Task: estimate the rev-vdW-DF2//r²SCAN+rVV10 result for the etch step (*NH)2(*O)Si(OH) + HF(g) + NH3(g) → (*NH)2(*O)SiF + H2O(g) + NH3(g) (HF replacing OH, with NH3 as the proton's relay) on amorphous Si2N2O terminated with 1.7 NH2, 3.4 OH and 3.4 NH groups per nm² (attack on the 1.62 Å bond of the Si with pre-reaction bonds to O (1.62, 1.66 Å) and N (1.70, 1.73 Å), in a cell of 1.18 nm²) (remark: not checked against measurements; a proton is already shared or passed in the adsorbed state; one patch of a glass that a learned potential made; one site of one small amorphous model; the surface is metastable, as it has a lower form).
Answer: coadsorption energy E_coads of both reactant molecules (negative = bound) -1.79 eV

Task: estimate the HSE06 on r²SCAN geometries result for an extra Na atom in amorphous HfAl2O5 (charge +1, mean over cells) (remark: not checked against measurements; a learned potential made the glass; a lower path may be missing).
Answer: effective migration barrier over 10 Å, measured from the lowest site 2.31 eV

Task: estimate the TASK result for O vacancy with added H near the amorphous ZrO2/amorphous Al2O3 interface (in the amorphous Al2O3, 0.1 Å away from interface 1) (remark: one site in one model; a metastable level in HSE06; the passivant doesn't stay bonded at the defect; a nearby site is lower; a lower state of another sort isn't counted; includes a wider rearrangement of the stack; the same calculation in HSE06 missed its lab check).
Answer: +3/+2 CTL referenced to the VBM of amorphous ZrO2 4.18 eV

Task: estimate the harmonic transition-state theory on optB88-vdW//rev-vdW-DF2 result for the reaction MoCp(CO)2(NO)* → Mo(cyclo[CCHCHCHCH])(CO)2(NO)* + H* on Mo(321) precovered with 10.8 H per nm² (simulation cell of 1.67 nm² in the surface plane) (remark: the same calculation in rev-vdW-DF2 missed its lab check on clean surfaces' barriers; may be too fast, as any rise to the separated fragments isn't counted).
Answer: log10 of the reactive sticking probability at 300 °C, assuming no blocking by the layer 0.0